First-principles data

* indium bismuth tantalum oxide (InBi3Ta4O16) [P1]: HSE06 cell volume per atom 13 Å^3/atom